Calculations on rhombohedral Pb$_{8}$Cd(BO$_{3}$)$_{6}$ (R-3, #148) with HSE06 yield a calculated band gap of 4.05 eV.
Calculations on monoclinic BiTa$_{3}$O$_{9}$ (P2$_{1}$/m, #11) with r2SCANh yield a calculated band gap of 4.16 eV.
Calculations on rhombohedral ZnAl$_{4}$As$_{4}$Se (R3m, #160) with r²SCAN yield a calculated band gap of 1.84 eV.
With HSE06, we obtain for Ta2VO3(AsO4)3 (Cc) a calculated band gap of 3.53 eV.
With HSEsol, we obtain for Cu3GaP2 (I-42d) a calculated band gap of 0.08 eV.
Calculations on hexagonal Lu$_{3}$YN$_{4}$ (P6$_{3}$/mmc, #194) with HSE06 yield a calculated band gap of 1.56 eV.
Calculations on tetragonal ordered Sn$_{0.125}$Si$_{0.875}$ (I-42m, #121) with HSE06 yield a calculated band gap of 0.99 eV.
With HSE06, we obtain for CaFe2O4-type SrSc$_{2}$O$_{4}$ a calculated band gap of 5.17 eV.
Calculations on monoclinic ordered Sn$_{0.75}$Ge$_{0.25}$O$_{2}$ (P2$_{1}$/c, #14) with r²SCAN yield a calculated band gap of 1.80 eV.
Calculations on BeZnP4 (P21/c) with r²SCAN yield a calculated band gap of 1.33 eV.
Calculations on triclinic In$_{17}$Mo$_{2}$TcSbO$_{36}$ (P1, #1) with HSE06 yield a calculated band gap of 2.18 eV.
With HSE06+D3, we obtain for tetragonal BaGeP$_{2}$ (I-42d, #122) a calculated band gap of 1.07 eV.
Calculations on Ta3GaN (Cmcm) with r²SCAN yield a calculated band gap of 0.00 eV.
With r2SCAN+U, we obtain for monoclinic BaCu$_{3}$Ni$_{3}$Mn(P$_{2}$O$_{7}$)$_{4}$ (P2, #3) a calculated band gap of 0.67 eV.
Calculations on orthorhombic Ti$_{7}$Sn$_{3}$O$_{20}$ (Cmmm, #65) with HSE06 yield a calculated band gap of 3.35 eV.
With DD-r2SCANH with spin-orbit coupling, we obtain for o-HfO$_{2}$ (Pca2$_{1}$, #29) a calculated band gap of 6.83 eV. Experiment gives HfO2 (phase not stated) a band gap of 5.8 eV (approximate).
With GW (G0W0@r2SCAN), we obtain for rhombohedral CaMg$_{3}$O$_{4}$ (R-3m, #166) (start: r²SCAN) a calculated band gap of 7.42 eV.
Calculations on K2TaNbO6 (Pm) with r²SCAN yield a calculated band gap of 2.61 eV. In the lab, KTa0.5Nb0.5O3 (alloy) shows a band gap of 3.6 eV.
With r2SCAN+rVV10, we obtain for orthorhombic BaMgSe$_{2}$ (Pnma, #62) a calculated band gap of 2.46 eV.
With r2SCAN+rVV10, we obtain for orthorhombic YSnS$_{2}$I (Pnma, #62) a calculated band gap of 2.07 eV.
With r²SCAN, we obtain for orthorhombic PaMn$_{2}$ (Cmcm, #63) a calculated band gap of 0.00 eV.
Calculations on trigonal BaCa$_{7}$Mn$_{15}$BeP$_{16}$ (P3m1, #156) with HSE06 yield a calculated band gap of 0.82 eV.
With HSE06, we obtain for BiGaO4 (P2/c) a calculated band gap of 1.11 eV.
Calculations on triclinic Cu$_{2}$Ga$_{3}$Al$_{3}$TeS$_{9}$ (P1, #1) with HSE06 yield a calculated band gap of 2.73 eV.